Computed values

Sb_4 cluster adsorbed on Cu(100), most stable of the structures adsorbed flat; r²SCAN+rVV10; closest Sb···Sb contact within the cluster 2.90 Å; d_min to surface Cu 2.56 Å; net Bader charge of the cluster 0.15 e; Hirshfeld-partitioned net spin moment on the supported cluster 0.0 Bohr magnetons; cluster–support adhesion energy, E_adh (gas-phase cluster fixed in the adsorbed geometry as reference, positive for binding) 10.74 eV